Within r2SCAN-D4//ωB97X-D3(BJ), the gas-phase dissociative ionization e⁻ + iPr-fmd → (CH3)2CHNCHNC(CH3)2 + H⁺ + 2 e⁻ (parent molecule: the neutral radical of the N,N'-diisopropylformamidinato ligand) (remark: not checked against measurements) is found to have a thermodynamic threshold energy at 0 K of 15.17 eV.
the aqueous Ge(OH)3-OSiH3 + H2SO4 reaction (Ge–O cleavage, SiGe oxide cluster model) (3 extra explicit H2O, [preassociated etchant] = 1 M, associative mechanism) was studied in ωB97M-V/SMD//B3LYP-D4 (remark: this method missed its lab check), where its gas-phase electronic energy component of the Gibbs free energy of activation at 25 °C equals -58.6 kJ mol⁻¹, its continuum solvation contribution to the Gibbs energy of activation at 25 °C equals 33.8 kJ mol⁻¹, its contribution of the zero-point energy change to the free energy of activation at 25 °C equals 8.4 kJ mol⁻¹, its thermal enthalpy component of the free energy barrier at 25 °C equals -0.5 kJ mol⁻¹ and its ΔG‡ − ΔH‡ at 25 °C (entropic term, −TΔS‡) equals 57.8 kJ mol⁻¹.